DFT results

bare bixbyite-type Sc2O3(111), reaction Sc* + Ga(CH3)3(g) → [1 Ga in Sc's place]* + Sc(CH3)3(g) at a top Sc atom (originally bonded to 5 O), 1.67 nm² supercell | ωB97M-V//r2SCAN+rVV10 (remark: not checked against measurements) | energy change of the conversion reaction 5.29 eV